Calculations on W2Si [I4/mcm, #140] with Eliashberg theory (on r²SCAN's linear response, with PBEsol's spin-orbit correction) yield an electronic heat capacity coefficient calculated with r2SCAN, after any correction for spin-orbit interaction of 6.02 mJ/(mol K²), an anisotropic Eliashberg T_c (r2SCAN, with any spin-orbit correction) of 3.0 K, an electron-phonon coupling parameter λ_el-ph of 0.60, a superconducting critical temperature T_c from the isotropic Eliashberg equations of 2.9 K, a relative spread of the superconducting gap over the Fermi surface (r2SCAN, with any SOC correction) of 41 % and a r2SCAN London penetration depth λ_L in the clean limit, including any SOC correction of 46 nm.